Calculated properties

Task: estimate the r²SCAN result for the N–N complex (N(O)–N(O)) in monoclinic HfO2 (on the O site with 3 Hf neighbours at a mean 2.08 Å and the O site with 3 Hf neighbours at a mean 2.08 Å, net spin 0 μB at charge 0 and 1 μB at charge -1, in a metastable form at charge -1) (remark: it has rearranged away from the named sites; one charge is never the lowest (negative U); the host also self-traps holes; such values missed their lab check).
Answer: emission width at 0 K (hole capture at charge -1) 0.50 eV